Calculated properties

second transition state in the aqueous oxidation of the Si-Ge bond of Si(OH)-Ge at a corner of a ten-atom cage cut from silicon and capped with H, as on a (111) face, with Si elsewhere (a cluster model of SiGe) by HO2⁻, 3 further explicit waters, etchant at 1 mol/L, multistep oxidation; at this point: Ge-O forms, Si-Ge breaks and O-O breaks; ωB97M-V/SMD//B3LYP-D4; bond order (Wiberg) of the Si–Ge linkage to the departing fragment 0.47; net atomic charge of the silicon centre from intrinsic atomic orbitals 0.89 e; IAO charge on the leaving Ge -0.11 e
bare tetragonal SrTiO3(001), SrO-ended, etch step SOCl2(g) → Cl (on 4 Sr) + SOCl (on 1 O and 3 Sr), with the surface's Ti-O, Sr-O, Sr-O and Sr-O parted (SOCl2 breaking its S-Cl bond), 1.21 nm² cell; rev-vdW-DF2//r2SCAN+rVV10 (remark: not checked against measurements); reaction energy relative to the separated reactants -4.61 eV
atomic P on the Si-terminated NbSi2(10-12) surface, 1.0 P atoms/nm², most stable site; RPBE on rescaled rev-vdW-DF2 geometries (remark: the same calculation in rev-vdW-DF2 missed its lab check on pure metals); ΔE_P = E(P*) + (3/2) E(H2, gas) − E(*) − E(PH3, gas) -1.10 eV
ZB GaAs, Ga vacancy next to a Se dopant on an As site, charge -2, atom: As with 3 Ga at 2.42 to 2.43 Å, 2.2 Å from the defect; r²SCAN; QTAIM atomic charge of As in the ground state -0.51 e; change in As Bader charge relative to the perfect crystal 0.16 e
gas-phase reaction Ru(tmm)(CO)2 + C6H5OH → RuH(OC6H5)(tmm)(CO)2, second reactant: a molecular model of a phenolic hydroxyl; surface modeled: an oxidised carbon mask, or a resist; tmm: trimethylenemethane; transition-state theory with Eckart tunneling on PW6B95-D3(BJ)//ωB97X-D3(BJ) (remark: not checked against measurements; in ωB97M-V at 300 °C it's limited by the product's own Gibbs energy, so only an upper bound; a species has a lower, rearranged form; a lower saddle may exist; needs a change of spin, so may be far slower; the path was sought to a higher form of the product, so it may be slower; a species is a high-lying triplet, not what would really form); base-10 logarithm of the bimolecular rate constant in cm³ molecule⁻¹ s⁻¹ for the singlet path at 100 °C in the high-pressure limit -34.0; base-10 logarithm of the bimolecular rate constant in cm³ molecule⁻¹ s⁻¹ for the singlet path at 200 °C in the high-pressure limit -29.7; base-10 logarithm of the bimolecular rate constant in cm³ molecule⁻¹ s⁻¹ for the singlet path at 300 °C in the high-pressure limit -26.9; base-10 logarithm of the bimolecular rate constant in cm³ molecule⁻¹ s⁻¹ for the singlet path at 400 °C in the high-pressure limit -24.9
amorphous Ga-Zn-O with Ga:Zn = 1:1, Ga atom (bonded to 5 O; 2.95 Å from the defect) at an O vacancy with one H 4.0 Å away (charge -1; as H on metal; the missing O was bonded to 2 Ga and 2 Zn; the metals nearest to the vacant site are Ga at 1.3 Å, Zn at 1.8 Å, Zn at 2.1 Å, Zn at 3.2 Å and Zn at 3.4 Å); HSE06 on r2SCAN geometries (remark: such values missed their lab check; a learned potential made the glass; metals trap two of the electrons); NQCC C_Q for Ga-71 21.8 MHz
Si–N bond-breaking reaction between HF and Si(NH2)2(OH)-NHSiH3 (silicon nitride in the cluster approximation) under aqueous conditions, 1 further explicit water, etchant at 1 mol/L, associative path; PBE0-D3(BJ)/SMD//B3LYP-D4 (remark: this method missed its lab check); Gibbs free energy of the reactant complex relative to the separated reactants at 25 °C -3.2 kJ/mol; G_rel of the 1st TS (forming Si–F bond, 25 °C, zero at separated reactants) 17.9 kJ/mol; relative free energy ΔG of the adduct IM1 at 25 °C (separated reactants taken as zero) -53.6 kJ/mol; ΔG(TS2, 2 H transfers) vs. separated reactants at 25 °C 15.0 kJ/mol; G_rel of intermediate 2 (adduct, 25 °C, reference: reactants at infinite separation) -1.6 kJ/mol; Gibbs energy ΔG of the Si–N bond-breaking transition state TS3 at 25 °C referenced to infinitely separated reactants 7.8 kJ/mol
w-AlN, Ca dopant on an Al site, charge 0, spin 1/2, about Cs symmetry, nucleus: Al with 4 N at 1.88 to 1.90 Å, 3.27 Å from the atom with the most spin; PBEsol on HSE06 geometries (remark: the isotropic part lacks core polarization); isotropic component of the aluminum-27 hyperfine interaction -0.58 MHz; ²⁷Al dipolar hyperfine coupling b (A∥ = a_iso + 2b) 0.51 MHz
diamond (C), C vacancy next to an Al substitutional, charge -1, spin 1, about D3d symmetry, nucleus: C with 3 C at 1.51 to 1.52 Å and 1 Al at 2.02 Å, with the most spin, mean of 6 alike; r2SCAN on HSE06 geometries; ∫(ρ↑ − ρ↓) dV over the atom's Voronoi cell 0.225 electrons
cubic KTaO3 (Pm-3m, No. 221), cubic perovskite structure, stretched along [110] with the remaining stresses relaxed to zero; HSE06 on r2SCAN geometries (remark: past the first instability in r2SCAN; on a coarse k-mesh that may miss the band edges); band gap at the r2SCAN maximum stress 0.17 eV
amorphous In-Ga oxide (In:Ga = 3:1), O atom (bonded to 3 In and 1 Ga; 3.27 Å from the defect) at an O vacancy holding one H (charge +1; as H on metal; the missing O was bonded to 4 In; nearest metals In at 2.0 Å, In at 2.2 Å, In at 2.4 Å, In at 2.6 Å and In at 3.3 Å); HSE06 on r2SCAN geometries (remark: such values missed their lab check; a learned potential made the glass); ¹⁷O quadrupolar coupling constant C_Q 1.36 MHz
gaseous La(OH)(OEt)2, name: diethoxo(hydroxo)lanthanum; G0W0@ωB97X-D3(BJ)//ωB97X-D3(BJ) (remark: not checked against measurements); vertical ionization energy from occupied level 13 (counted from the HOMO, degenerate levels as one) 24.7 eV; vertical ionization energy from occupied level 14 (counted from the HOMO, degenerate levels as one) 25.1 eV; vertical ionization energy from occupied level 15 (counted from the HOMO, degenerate levels as one) 25.3 eV; vertical ionization energy from occupied level 16 (counted from the HOMO, degenerate levels as one) 29.2 eV; vertical ionization energy from occupied level 17 (counted from the HOMO, degenerate levels as one) 29.6 eV
reaction Ti(N(CH3)2)2Cl2* → Ti(N(CH3)2)Cl2* + N(CH3)2* on Si/Ti-terminated C54-TiSi2(131) (axes a < b < c); harmonic transition-state theory on rev-vdW-DF2 (remark: this method missed its lab check on barriers; it probably has a faster way to split); log10 of the rate constant of the forward reaction in s⁻¹ at 200 °C 8.0; log10 of the rate constant of the forward reaction in s⁻¹ at 300 °C 8.8; log10 of the rate constant of the forward reaction in s⁻¹ at 400 °C 9.4; log10 kb (s⁻¹ per site, unit coverages) at 300 °C -1.5; log10 of the fraction of gas-phase collisions with the surface that lead to reaction at 300 °C 0.0
otherwise H-covered Si(111), band of the Si-H stretch of SiH bonded to three Si (one mode per cell) at the reacting site after the step SiH2Cl2(g) → SiH2Cl* + Cl* (at two neighbouring top atoms (bare Si and bare Si)), 1.2 nm² cell; GGA-PBEsol (remark: not checked against measurements; the product may have lower forms); infrared intensity per cell for polarization perpendicular to the surface 3.8 km/mol
aqueous-phase attack of the H2PO4⁻ ion that cleaves the Si–N bond of Si(NHSiH3)2(NH2)-NHSiH3 (a cluster representing silicon nitride), explicit solvation by 3 further H2O, 1 mol dm⁻³ etchant, by an associative mechanism; LC-ωPBE-D3(BJ)/SMD//B3LYP-D4 (remark: this method missed its lab check; the change with temperature is unreliable; ωB97M-V's Si-N barriers are far below those from measured etch rates); log10(k_Eyring/s⁻¹) per bond at 80 °C with 1 mol/L etchant 6.2; log10(k_Eyring/s⁻¹) per bond at 160 °C with 1 mol/L etchant 5.4
clean GaN(10-10), ordered monolayer of the sulfonic acid C12H26O3S (R-SO3H → RSO3* + H*, R = dodecyl, H* on a surface anion), packing density 3.04 molecules/nm², 1 per supercell; rev-vdW-DF2; number of gauche defects in the chains 0 per cell; average number of molecule–surface bonds 2 per molecule; mean molecule–substrate oxygen–gallium bond distance 2.00 Å
α-cristobalite SiO2(101) with 4.9 single silanols per nm², band of the bend of CH bonded to two C and Hf (the 6th highest in wavenumber of 6 such; 6 modes per cell) at the reacting site before the step O-Hf(C5H5)2Cl* + H2O → O-Hf(C5H5)2(OH)* + HCl (earlier: HfCp2Cl2 binds at O-H and loses Cl as HCl), 1.6 nm² cell; GGA-PBEsol (remark: such values missed their lab check in r2SCAN+rVV10); intensity-weighted centroid of the harmonic frequencies 812 cm⁻¹
α-AlF3(11-20), reaction Al* + 3 F* + 2 HBr(g) → Al vacancy + AlFBr2(g) + 2 HF(g) at a top Al atom (originally bonded to 5 F), in-plane supercell area: 1.39 nm2; ωB97M-V//r2SCAN+rVV10 (remark: r2SCAN+rVV10 missed its lab check on which materials etch); overall reaction energy per atom removed 4.49 eV
HfSiO4 (I41/amd), Cu on Si's site; r²SCAN; d_min(Cu–O), q = -1 1.81 Å; off-center displacement of Cu (charge state -1) 0.00 Å; d_min(Cu–O), q = -2 1.84 Å; off-center displacement of Cu (charge state -2) 0.05 Å; d_min(Cu–O), q = -3 1.87 Å; off-center displacement of Cu (charge state -3) 0.06 Å
F_O defect in a-Ga-Zn-O (Ga/Zn = 1/2), O site, original bond lengths 1.77 Å (Ga), 1.90 Å (Zn), 1.96 Å (Zn), Fermi energy at the CBM, relative to ½F2 and ½O2; r²SCAN (remark: a learned potential made the glass; not checked against measurements; one site in one model; the ion has left its site, so it's more like an interstitial near a neutral vacancy); E^f (q = -1) 0.53 eV
zinc-blende InP (F-43m), Be on In's site next to O on P's site, charge +2, Cs symmetry, local vibrational mode: the 6th highest of 8 found about its light atoms; r²SCAN; harmonic frequency 364 cm⁻¹; harmonic LVM frequency with the defect's ¹⁶O replaced by ¹⁸O 363 cm⁻¹
a-In–Ga–Zn–O with cation ratio In:Ga:Zn = 2:1:2, Zn atom (neighbours O at 1.97, 1.98, 2.09 and 2.39 Å; H at 1.70 Å; nearest metal In at 3.07 Å; 1.7 Å from the defect) at interstitial H (charge -1; as H on metal; nearest metals Zn at 1.7 Å, Zn at 1.8 Å, In at 3.0 Å, Ga at 3.0 Å and In at 3.2 Å); LAK ΔSCF on r2SCAN geometries (remark: not checked against measurements; a learned potential made the glass; usually not the lowest form at this charge; without the cell's charged background, about 0.2 eV higher per unit of positive charge); Zn 2p XPS binding energy shift vs. the mean over Zn atoms in the defect-free film -0.30 eV
a shorted capacitor of tetragonal (P4mm) PbZr0.5Ti0.5O3 (001) between Ir-ended IrAl(001) electrodes, 17 cation planes thick, ending in (Zr,Ti)O2, ordered alloy, CsCl-type IrAl strained to fit the film, abrupt single-domain model; r2SCAN+rVV10 (remark: not checked against measurements; the electrode is strained by up to 5.7%; sensitive to the k-mesh; carriers spilled into the film in r2SCAN+rVV10, so barriers and fields reflect a pinned band edge, not the interface); electric displacement D at the film center 72.5 μC/cm²
amorphous In-Zn oxide (In:Zn = 5:1), O atom (bonded to 4 In; 3.95 Å from the defect) at an O vacancy (charge 0; the missing O was bonded to 3 In; nearest metals In at 1.7 Å, In at 1.8 Å, In at 2.1 Å, In at 3.5 Å and In at 3.8 Å); r²SCAN (remark: such values missed their lab check; a learned potential made the glass; it may ionize in a larger cell); ¹⁷O quadrupolar coupling constant C_Q 1.75 MHz; electric-field-gradient (EFG) asymmetry η 0.65
the gas-phase silylation BBr3 + SiHCl3 → BBr2SiCl3 + HBr; ωB97X-D3(BJ); ΔrS(298 K, 1 bar) -6.9 J/(mol K); zero-point energy difference (products minus reactants) -6.6 kJ/mol
4H-SiC (P63mc, No. 186), interstitial O next to interstitial C, spin state with total moment 1 μB for defect charge +1 and 0 μB for defect charge 0; HISS + one-dimensional multiphonon theory with HSE06 coupling (remark: from an extrapolated curve; such values missed their lab check badly, and real capture can be far faster); hole capture cross-section σp at 300 K via direct multiphonon emission, defect charge q = 0 before capture 1.2e-19 cm²
Ga-site vacancy close to the interface of SiO2 on the polar GaN faces, GaN side of interface 1, the Ga-face (0001) of GaN facing SiO2, 0.6 Å in, 3 N and 1 O neighbours; HSE (remark: one site in one model; a metastable level; includes a wider rearrangement of the stack; the carrier is trapped on other atoms nearby; this method missed its lab check); thermodynamic charge-state transition energy (+1/0) measured from the valence band top of amorphous SiO2 4.08 eV; CTL (+1/0) depth below the a-SiO2 CBM 3.40 eV
β-Si3N4(0001) functionalized with NH2 at 6.0/nm² and NH at 6.0/nm², band of the Si-N stretch of NH2 bonded to Si (3 modes per cell) at the reacting site before the step N-H* + Si(nPr)Cl3 → N-Si(nPr)Cl2* + HCl, slab model with a cell area of 1.5 nm²; rev-vdW-DF2; ⟨d⟩ of the stretching bonds 1.741 Å
Pt thermal ALD process Pt(CH2CHCH2)2/HI/H2 on Pt(111), doses: 10 Pa for 2 s then 100 Pa for 10 s then 100 Pa for 10 s, with 5 s purges; a mean-field microkinetic model on r2SCAN+rVV10//rev-vdW-DF2 (worse than guessing on published processes) (remark: this model missed its lab check; the precursor already loosens a ligand as it lands; the model has no sink for the precursor's carbon, so any that stays limits growth; unlimited, CVD-like growth from an endless supply of gas, with solid C favoured); net Pt GPC at 100 °C 16 atoms/nm²; net Pt GPC at 200 °C 6100 atoms/nm²
Al(CH3)2 on Al/Co-terminated CoAl(110) with 3.3 preadsorbed CH2CHCH2 per nm², periodic surface cell of 0.91 square nanometres; optB88-vdW//rev-vdW-DF2 (remark: the same calculation in rev-vdW-DF2 missed its lab check on clean surfaces; an adsorbed state may be short-lived); change in adsorbate binding energy from the clean surface (positive = weakened, negative = strengthened) 0.00 eV
Al(N(CH3)2)2* + ZrF4* → Al(N(CH3)2)2F* + ZrF3* on Al-terminated D0_23 ZrAl3(110); optB88-vdW//rev-vdW-DF2 (remark: this method puts whole depositions too far uphill); reaction energy at infinite separation of the adsorbed species 0.37 eV
the reaction Mo(PF3)6* → Mo(PF3)5* + PF3* on Mo(110) precovered with 4.6 H per nm², 1.75 nm² cell; harmonic transition-state theory on rev-vdW-DF2 (remark: this method missed its lab check on clean surfaces' barriers; any barrier to entering the layer is left out; only an estimate, as no saddle converged; may be too fast, as any rise to the separated fragments isn't counted); base-10 logarithm of the reaction probability per incident gas molecule at 300 °C, if not blocked by the layer -2.4